First-principles data

According to DFT-HSE06, Cl occupying the oxygen site in a-InGaZnO<sub>4</sub> cooled from the melt at 3 K/ps (at an O site originally bonded to Zn at 1.99 Å, In at 2.03 Å, In at 2.05 Å) (remark: a learned potential made the glass; not checked against measurements; one site in one model; includes a lasting rearrangement of the glass) has a (+1/−1) charge transition level below the CBM of -0.70 eV.

At the r2SCAN+rVV10 level, a free-standing (001) film of 6 cation layers cut from tetragonal (P42/nmc) ZrO2 (indexed on a 3.6 × 3.6 × 5.2 Å cell, with 1 HCl taken up on each face per 26 Å² cell) (remark: not checked against measurements; the film left that phase as it relaxed, and what it became depends on the search) shows a percentage change from bulk in the separation of cation layers 1 and 2 (labelled from the surface inwards, mean of upper and lower faces) of 3.3 %, a percentage change from bulk in the separation of cation layers 2 and 3 (labelled from the surface inwards, mean of upper and lower faces) of 3.1 % and a percentage change from bulk in the separation of cation layers 3 and 4 (labelled from the surface inwards, mean of upper and lower faces) of 3.2 %.